Relaxed structures from a DFT study of chd adsorbed on Ir(111) precovered with 1.9 (EtCp) per nm²

They can include metastable forms and reference structures, such as a clean host or a free molecule. Learned potentials proposed many of the starting structures, and made any amorphous part.

A slab (C27H35Ir150), relaxed in rev-vdW-DF2 with the first 100 atoms held:
212
Lattice="13.643 0 0 -6.8215 11.8152 0 0 0 30" pbc="T T F"
Ir 1.364 0.788 6
Ir 4.093 0.788 6
Ir 6.821 0.788 6
Ir 9.55 0.788 6
Ir 12.279 0.788 6
Ir 0 3.151 6
Ir 2.729 3.151 6
Ir 5.457 3.151 6
Ir 8.186 3.151 6
Ir 10.914 3.151 6
Ir -1.364 5.514 6
Ir 1.364 5.514 6
Ir 4.093 5.514 6
Ir 6.822 5.514 6
Ir 9.55 5.514 6
Ir -2.729 7.877 6
Ir 0 7.877 6
Ir 2.729 7.877 6
Ir 5.457 7.877 6
Ir 8.186 7.877 6
Ir -4.093 10.24 6
Ir -1.364 10.24 6
Ir 1.364 10.24 6
Ir 4.093 10.24 6
Ir 6.822 10.24 6
Ir 0 0 8.228
Ir 2.729 0 8.228
Ir 5.457 0 8.228
Ir 8.186 0 8.228
Ir 10.914 0 8.228
Ir -1.364 2.363 8.228
Ir 1.364 2.363 8.228
Ir 4.093 2.363 8.228
Ir 6.822 2.363 8.228
Ir 9.55 2.363 8.228
Ir -2.729 4.726 8.228
Ir 0 4.726 8.228
Ir 2.729 4.726 8.228
Ir 5.457 4.726 8.228
Ir 8.186 4.726 8.228
Ir -4.093 7.089 8.228
Ir -1.364 7.089 8.228
Ir 1.364 7.089 8.228
Ir 4.093 7.089 8.228
Ir 6.821 7.089 8.228
Ir -5.457 9.452 8.228
Ir -2.729 9.452 8.228
Ir 0 9.452 8.228
Ir 2.729 9.452 8.228
Ir 5.457 9.452 8.228
Ir 0 1.575 10.456
Ir 2.729 1.575 10.456
Ir 5.457 1.575 10.456
Ir 8.186 1.575 10.456
Ir 10.914 1.575 10.456
Ir -1.364 3.938 10.456
Ir 1.364 3.938 10.456
Ir 4.093 3.938 10.456
Ir 6.822 3.938 10.456
Ir 9.55 3.938 10.456
Ir -2.729 6.301 10.456
Ir 0 6.301 10.456
Ir 2.729 6.301 10.456
Ir 5.457 6.301 10.456
Ir 8.186 6.301 10.456
Ir -4.093 8.665 10.456
Ir -1.364 8.665 10.456
Ir 1.364 8.665 10.456
Ir 4.093 8.665 10.456
Ir 6.821 8.665 10.456
Ir -5.457 11.027 10.456
Ir -2.729 11.027 10.456
Ir 0 11.027 10.456
Ir 2.729 11.027 10.456
Ir 5.457 11.027 10.456
Ir 1.364 0.788 12.684
Ir 4.093 0.788 12.684
Ir 6.821 0.788 12.684
Ir 9.55 0.788 12.684
Ir 12.279 0.788 12.684
Ir 0 3.151 12.684
Ir 2.729 3.151 12.684
Ir 5.457 3.151 12.684
Ir 8.186 3.151 12.684
Ir 10.914 3.151 12.684
Ir -1.364 5.514 12.684
Ir 1.364 5.514 12.684
Ir 4.093 5.514 12.684
Ir 6.822 5.514 12.684
Ir 9.55 5.514 12.684
Ir -2.729 7.877 12.684
Ir 0 7.877 12.684
Ir 2.729 7.877 12.684
Ir 5.457 7.877 12.684
Ir 8.186 7.877 12.684
Ir -4.093 10.24 12.684
Ir -1.364 10.24 12.684
Ir 1.364 10.24 12.684
Ir 4.093 10.24 12.684
Ir 6.822 10.24 12.684
Ir 2.724 0 14.912
Ir -1.365 2.366 14.924
Ir 1.369 2.364 14.93
Ir 4.07 2.351 14.902
Ir 6.82 2.37 14.898
Ir 9.565 2.36 14.894
Ir -2.706 4.711 14.901
Ir -0.003 4.724 14.906
Ir 2.721 4.716 14.888
Ir 8.188 4.743 14.895
Ir 5.456 4.751 14.913
Ir -1.348 7.077 14.905
Ir 1.35 7.083 14.905
Ir 4.099 7.087 14.908
Ir 6.815 7.087 14.921
Ir 9.544 7.088 14.901
Ir -2.73 9.471 14.903
Ir 0.004 9.452 14.871
Ir 2.74 9.472 14.908
Ir 5.468 9.467 14.926
Ir 8.172 9.457 14.914
Ir -1.388 11.81 14.903
Ir 1.379 11.808 14.905
Ir 4.099 11.811 14.912
Ir 6.816 11.8 14.929
Ir -0.002 1.572 17.029
Ir 5.486 1.6 17.041
Ir 8.152 1.595 17.045
Ir -2.742 6.309 17.035
Ir 2.735 6.312 17.041
Ir -4.056 8.645 17.029
Ir 4.07 8.646 17.034
Ir 10.888 1.597 17.122
Ir 4.079 3.934 17.059
Ir 6.833 3.923 17.06
Ir 9.532 3.94 17.055
Ir 1.382 3.956 17.135
Ir -1.345 8.683 17.053
Ir 1.343 8.677 17.059
Ir -5.457 11.014 17.131
Ir -0.001 11.011 17.053
Ir 8.225 6.301 17.18
Ir 6.853 8.626 17.157
Ir 2.739 1.587 17.283
Ir -1.384 3.95 17.285
Ir 5.411 6.264 17.288
Ir 0.001 6.354 17.302
Ir -2.688 11.005 17.306
Ir 2.678 11.016 17.299
Ir 5.448 11.015 17.299
C 10.856 1.082 19.178
C 0.893 4.246 19.186
C 8.077 6.895 19.224
C 6.942 7.891 19.188
C -4.971 11.287 19.185
C 9.669 0.181 19.266
C 12.035 0.166 19.272
C 2.063 0.953 19.268
C 3.472 1.236 19.321
C -0.495 3.685 19.267
H 6.771 4.11 19.281
C -1.449 4.762 19.317
C 0.704 5.726 19.278
C 5.617 7.244 19.276
C 4.759 10.619 19.335
C -3.597 10.705 19.279
C 5.447 5.832 19.434
C -0.698 6.059 19.358
C 3.259 10.618 19.368
C -2.605 11.751 19.361
H 9.02 7.412 19.472
H 4.757 7.885 19.492
H 8.713 0.543 19.654
H 12.985 0.492 19.696
H 1.308 1.615 19.692
H -0.687 2.702 19.696
H 4.44 5.502 19.712
H 1.489 6.372 19.683
H -3.432 9.705 19.687
H 10.845 1.979 19.81
H 3.899 2.137 19.768
H 1.662 3.806 19.835
H -2.441 4.678 19.768
H -2.267 7.442 19.838
H 2.73 8.579 19.836
H 7.07 8.769 19.846
H 5.331 9.833 19.828
H -5.74 10.848 19.836
H 6.188 0.616 19.862
H -0.64 8.126 19.915
H -0.836 10.675 19.907
C 6.569 4.971 19.973
H 1.414 9.739 19.983
H 8.724 5.069 20.202
C 7.859 5.753 20.213
C -1.231 7.226 20.154
C 2.49 9.601 20.18
C -1.33 11.628 20.161
H 6.228 4.491 20.91
H 7.815 6.202 21.228
C -1.187 6.949 21.664
C 2.776 9.738 21.681
C -1.603 11.696 21.671
H 4.741 0.832 21.95
H -1.79 6.067 21.927
H 3.841 9.57 21.906
H -0.155 6.764 22.001
H 2.511 10.743 22.043
H -2.269 10.879 21.988
H -1.581 7.808 22.228
H -0.664 11.61 22.239
H 2.192 9.004 22.257

A slab (C27H35Ir150), relaxed in rev-vdW-DF2 with the first 100 atoms held:
212
Lattice="13.643 0 0 -6.8215 11.8152 0 0 0 30" pbc="T T F"
Ir 1.364 0.788 6
Ir 4.093 0.788 6
Ir 6.821 0.788 6
Ir 9.55 0.788 6
Ir 12.279 0.788 6
Ir 0 3.151 6
Ir 2.729 3.151 6
Ir 5.457 3.151 6
Ir 8.186 3.151 6
Ir 10.914 3.151 6
Ir -1.364 5.514 6
Ir 1.364 5.514 6
Ir 4.093 5.514 6
Ir 6.822 5.514 6
Ir 9.55 5.514 6
Ir -2.729 7.877 6
Ir 0 7.877 6
Ir 2.729 7.877 6
Ir 5.457 7.877 6
Ir 8.186 7.877 6
Ir -4.093 10.24 6
Ir -1.364 10.24 6
Ir 1.364 10.24 6
Ir 4.093 10.24 6
Ir 6.822 10.24 6
Ir 0 0 8.228
Ir 2.729 0 8.228
Ir 5.457 0 8.228
Ir 8.186 0 8.228
Ir 10.914 0 8.228
Ir -1.364 2.363 8.228
Ir 1.364 2.363 8.228
Ir 4.093 2.363 8.228
Ir 6.822 2.363 8.228
Ir 9.55 2.363 8.228
Ir -2.729 4.726 8.228
Ir 0 4.726 8.228
Ir 2.729 4.726 8.228
Ir 5.457 4.726 8.228
Ir 8.186 4.726 8.228
Ir -4.093 7.089 8.228
Ir -1.364 7.089 8.228
Ir 1.364 7.089 8.228
Ir 4.093 7.089 8.228
Ir 6.821 7.089 8.228
Ir -5.457 9.452 8.228
Ir -2.729 9.452 8.228
Ir 0 9.452 8.228
Ir 2.729 9.452 8.228
Ir 5.457 9.452 8.228
Ir 0 1.575 10.456
Ir 2.729 1.575 10.456
Ir 5.457 1.575 10.456
Ir 8.186 1.575 10.456
Ir 10.914 1.575 10.456
Ir -1.364 3.938 10.456
Ir 1.364 3.938 10.456
Ir 4.093 3.938 10.456
Ir 6.822 3.938 10.456
Ir 9.55 3.938 10.456
Ir -2.729 6.301 10.456
Ir 0 6.301 10.456
Ir 2.729 6.301 10.456
Ir 5.457 6.301 10.456
Ir 8.186 6.301 10.456
Ir -4.093 8.665 10.456
Ir -1.364 8.665 10.456
Ir 1.364 8.665 10.456
Ir 4.093 8.665 10.456
Ir 6.821 8.665 10.456
Ir -5.457 11.027 10.456
Ir -2.729 11.027 10.456
Ir 0 11.027 10.456
Ir 2.729 11.027 10.456
Ir 5.457 11.027 10.456
Ir 1.364 0.788 12.684
Ir 4.093 0.788 12.684
Ir 6.821 0.788 12.684
Ir 9.55 0.788 12.684
Ir 12.279 0.788 12.684
Ir 0 3.151 12.684
Ir 2.729 3.151 12.684
Ir 5.457 3.151 12.684
Ir 8.186 3.151 12.684
Ir 10.914 3.151 12.684
Ir -1.364 5.514 12.684
Ir 1.364 5.514 12.684
Ir 4.093 5.514 12.684
Ir 6.822 5.514 12.684
Ir 9.55 5.514 12.684
Ir -2.729 7.877 12.684
Ir 0 7.877 12.684
Ir 2.729 7.877 12.684
Ir 5.457 7.877 12.684
Ir 8.186 7.877 12.684
Ir -4.093 10.24 12.684
Ir -1.364 10.24 12.684
Ir 1.364 10.24 12.684
Ir 4.093 10.24 12.684
Ir 6.822 10.24 12.684
Ir 2.734 0.002 14.899
Ir 10.92 0.008 14.919
Ir 12.262 2.349 14.9
Ir 1.366 2.379 14.897
Ir 4.097 2.386 14.909
Ir 6.83 2.358 14.891
Ir 9.551 2.36 14.908
Ir 0.011 4.717 14.918
Ir 2.728 4.728 14.911
Ir 5.444 4.72 14.917
Ir 8.2 4.72 14.912
Ir 10.9 4.711 14.898
Ir -1.359 7.095 14.894
Ir 1.374 7.1 14.914
Ir 4.086 7.105 14.924
Ir 6.809 7.111 14.911
Ir 9.549 7.087 14.87
Ir -2.698 9.438 14.915
Ir 2.73 9.434 14.93
Ir 5.453 9.447 14.912
Ir 8.171 9.441 14.904
Ir -0.002 9.452 14.923
Ir -1.345 11.804 14.896
Ir 1.366 11.814 14.914
Ir 6.816 11.809 14.891
Ir 2.727 1.536 17.046
Ir -1.358 3.942 17.037
Ir 6.805 3.947 17.049
Ir -2.755 6.31 17.047
Ir -0.036 6.283 17.03
Ir 5.481 6.285 17.04
Ir 2.73 11.024 17.022
Ir 0.006 1.563 17.054
Ir 5.468 1.562 17.056
Ir 8.162 1.584 17.142
Ir 2.703 6.299 17.132
Ir 8.202 6.314 17.058
Ir -4.103 8.649 17.058
Ir 1.346 8.688 17.146
Ir -5.415 11.043 17.05
Ir -2.728 11.042 17.054
Ir 5.482 11.05 17.113
Ir 0 11.045 17.201
Ir 10.928 1.583 17.275
Ir 1.331 3.912 17.27
Ir 4.123 3.923 17.304
Ir 9.54 3.984 17.299
Ir -1.425 8.634 17.295
Ir 4.093 8.661 17.297
Ir 6.869 8.66 17.317
C 8.651 1.893 19.187
C 2.622 5.719 19.184
C 0.782 9.076 19.178
C 0.474 10.555 19.232
C 5.478 10.553 19.17
C 10.027 1.308 19.262
C 11.001 2.364 19.312
C 2.003 3.406 19.3
C 8.866 3.371 19.281
C 1.485 4.747 19.264
C 3.85 4.869 19.282
C -0.43 8.243 19.263
C 4.788 8.267 19.329
C 4.31 9.622 19.26
C 6.675 9.671 19.273
C 3.499 3.471 19.351
C 10.275 3.673 19.353
C 6.284 8.288 19.394
C -1.739 8.792 19.447
H -2.585 10.785 19.355
H -0.285 7.172 19.459
H 1.392 11.11 19.476
H 7.624 10.061 19.647
H 10.198 0.317 19.681
H 1.466 2.555 19.724
H 8.097 4.027 19.697
H 0.523 5.028 19.696
H 4.785 5.253 19.696
H 7.055 6.301 19.724
H -2.514 8.072 19.721
H 3.356 9.936 19.687
H 4.012 1.445 19.833
H 7.879 1.46 19.836
H 11.992 2.262 19.762
H -1.75 4.996 19.822
H 2.547 6.597 19.84
H 4.241 7.469 19.827
H 9.027 7.896 19.836
H 1.605 8.727 19.827
H 5.474 11.453 19.798
H 10.299 5.746 19.881
H 5.353 2.591 19.955
C -1.927 10.179 20.025
C 10.849 4.827 20.137
C 4.277 2.464 20.164
H 6.053 0.181 20.28
C 6.998 7.268 20.259
C -0.604 10.908 20.255
C 8.39 7.693 20.713
H -2.489 10.093 20.974
H 6.359 7.096 21.148
H 8.864 6.901 21.311
H 8.353 8.604 21.331
H -0.21 10.619 21.253
C 10.787 4.569 21.648
C 4.005 2.62 21.667
H 2.938 2.477 21.898
H 11.351 3.664 21.924
H 4.294 3.622 22.02
H 9.747 4.43 21.983
H 4.577 1.877 22.244
H -2.428 5.416 22.206

A slab (C27H35Ir150), relaxed in rev-vdW-DF2 with the first 100 atoms held:
212
Lattice="13.643 0 0 -6.8215 11.8152 0 0 0 30" pbc="T T F"
Ir 1.364 0.788 6
Ir 4.093 0.788 6
Ir 6.821 0.788 6
Ir 9.55 0.788 6
Ir 12.279 0.788 6
Ir 0 3.151 6
Ir 2.729 3.151 6
Ir 5.457 3.151 6
Ir 8.186 3.151 6
Ir 10.914 3.151 6
Ir -1.364 5.514 6
Ir 1.364 5.514 6
Ir 4.093 5.514 6
Ir 6.822 5.514 6
Ir 9.55 5.514 6
Ir -2.729 7.877 6
Ir 0 7.877 6
Ir 2.729 7.877 6
Ir 5.457 7.877 6
Ir 8.186 7.877 6
Ir -4.093 10.24 6
Ir -1.364 10.24 6
Ir 1.364 10.24 6
Ir 4.093 10.24 6
Ir 6.822 10.24 6
Ir 0 0 8.228
Ir 2.729 0 8.228
Ir 5.457 0 8.228
Ir 8.186 0 8.228
Ir 10.914 0 8.228
Ir -1.364 2.363 8.228
Ir 1.364 2.363 8.228
Ir 4.093 2.363 8.228
Ir 6.822 2.363 8.228
Ir 9.55 2.363 8.228
Ir -2.729 4.726 8.228
Ir 0 4.726 8.228
Ir 2.729 4.726 8.228
Ir 5.457 4.726 8.228
Ir 8.186 4.726 8.228
Ir -4.093 7.089 8.228
Ir -1.364 7.089 8.228
Ir 1.364 7.089 8.228
Ir 4.093 7.089 8.228
Ir 6.821 7.089 8.228
Ir -5.457 9.452 8.228
Ir -2.729 9.452 8.228
Ir 0 9.452 8.228
Ir 2.729 9.452 8.228
Ir 5.457 9.452 8.228
Ir 0 1.575 10.456
Ir 2.729 1.575 10.456
Ir 5.457 1.575 10.456
Ir 8.186 1.575 10.456
Ir 10.914 1.575 10.456
Ir -1.364 3.938 10.456
Ir 1.364 3.938 10.456
Ir 4.093 3.938 10.456
Ir 6.822 3.938 10.456
Ir 9.55 3.938 10.456
Ir -2.729 6.301 10.456
Ir 0 6.301 10.456
Ir 2.729 6.301 10.456
Ir 5.457 6.301 10.456
Ir 8.186 6.301 10.456
Ir -4.093 8.665 10.456
Ir -1.364 8.665 10.456
Ir 1.364 8.665 10.456
Ir 4.093 8.665 10.456
Ir 6.821 8.665 10.456
Ir -5.457 11.027 10.456
Ir -2.729 11.027 10.456
Ir 0 11.027 10.456
Ir 2.729 11.027 10.456
Ir 5.457 11.027 10.456
Ir 1.364 0.788 12.684
Ir 4.093 0.788 12.684
Ir 6.821 0.788 12.684
Ir 9.55 0.788 12.684
Ir 12.279 0.788 12.684
Ir 0 3.151 12.684
Ir 2.729 3.151 12.684
Ir 5.457 3.151 12.684
Ir 8.186 3.151 12.684
Ir 10.914 3.151 12.684
Ir -1.364 5.514 12.684
Ir 1.364 5.514 12.684
Ir 4.093 5.514 12.684
Ir 6.822 5.514 12.684
Ir 9.55 5.514 12.684
Ir -2.729 7.877 12.684
Ir 0 7.877 12.684
Ir 2.729 7.877 12.684
Ir 5.457 7.877 12.684
Ir 8.186 7.877 12.684
Ir -4.093 10.24 12.684
Ir -1.364 10.24 12.684
Ir 1.364 10.24 12.684
Ir 4.093 10.24 12.684
Ir 6.822 10.24 12.684
Ir 8.188 0.004 14.917
Ir 1.367 2.376 14.902
Ir 4.096 2.38 14.904
Ir 6.831 2.359 14.892
Ir 9.555 2.359 14.911
Ir 12.267 2.35 14.899
Ir 0.012 4.717 14.919
Ir 2.728 4.722 14.909
Ir 5.446 4.712 14.911
Ir 8.2 4.719 14.906
Ir 10.902 4.71 14.897
Ir -4.09 7.09 14.873
Ir -1.358 7.098 14.896
Ir 1.364 7.099 14.909
Ir 4.084 7.085 14.895
Ir 6.812 7.093 14.895
Ir -2.704 9.445 14.911
Ir -0.004 9.453 14.921
Ir 2.722 9.455 14.893
Ir 5.464 9.46 14.911
Ir 8.173 9.463 14.9
Ir -4.103 11.806 14.925
Ir -1.349 11.808 14.893
Ir 6.823 11.802 14.916
Ir 10.937 0.008 14.954
Ir 0.001 1.603 17.047
Ir 2.74 1.557 17.043
Ir -1.353 3.947 17.042
Ir 6.805 3.952 17.048
Ir -2.754 6.316 17.045
Ir -0.036 6.289 17.031
Ir 5.476 6.312 17.046
Ir -4.09 8.629 17.042
Ir 2.746 11.002 17.041
Ir 5.471 1.567 17.054
Ir 8.161 1.587 17.138
Ir 2.731 6.323 17.133
Ir 8.185 6.321 17.054
Ir 4.064 8.649 17.058
Ir 6.82 8.627 17.128
Ir -2.709 11.049 17.051
Ir 1.369 8.693 17.16
Ir 0.01 11.046 17.204
Ir 10.912 1.599 17.278
Ir 1.341 3.938 17.282
Ir 4.124 3.933 17.304
Ir 9.529 3.997 17.288
Ir -1.415 8.638 17.301
Ir -5.409 11.03 17.27
Ir 5.447 11.033 17.292
C 8.642 1.895 19.185
C 2.706 5.768 19.187
C 0.781 9.079 19.184
C 6.855 9.137 19.196
C -5.593 10.046 19.236
C 0.491 10.559 19.233
C 10.039 1.359 19.268
C 10.97 2.456 19.312
C 8.802 3.377 19.266
C 2.001 3.478 19.315
C 1.534 4.837 19.268
C 3.901 4.873 19.282
C -0.441 8.257 19.268
C 5.686 10.075 19.265
H -2.551 10.836 19.338
C -6.01 11.421 19.312
C 6.142 11.435 19.325
C 3.499 3.49 19.36
C 10.197 3.737 19.35
C -1.746 8.822 19.446
H -0.308 7.187 19.473
H 1.42 11.098 19.473
H -4.639 9.687 19.627
H 10.238 0.372 19.69
H 8.004 4.016 19.655
H 0.578 5.152 19.691
H 4.849 5.233 19.689
H -2.535 8.114 19.721
H 4.729 9.738 19.674
H 1.397 0.391 19.794
H 12.418 0.419 19.823
H 3.957 1.443 19.816
H 7.884 1.44 19.834
H 11.967 2.41 19.757
H 1.434 2.663 19.772
H -1.923 5.178 19.808
H 2.694 6.659 19.829
H 1.608 8.731 19.828
H 10.067 5.79 19.931
H 7.706 7.299 19.914
H 5.325 2.55 19.957
H 5.945 7.362 19.979
C -1.915 10.216 20.019
C 10.703 4.915 20.148
C 4.245 2.451 20.162
C 6.855 7.959 20.16
H 6.085 0.202 20.279
C -0.583 10.927 20.255
H -2.482 10.146 20.967
H -0.197 10.633 21.254
C 6.923 8.392 21.631
C 3.973 2.592 21.666
C 10.704 4.619 21.654
H 7.843 8.96 21.839
H 2.902 2.474 21.894
H 11.352 3.762 21.895
H 6.068 9.031 21.901
H 4.287 3.581 22.034
H 9.689 4.384 22.011
H 4.524 1.826 22.233
H -2.572 5.488 22.22
H 6.912 7.516 22.298
